{"formula": "Ni2SeTaTe2", "sg": "#11", "xc": "r²SCAN+rVV10", "mean atomic volume [Å^3/atom]": 22}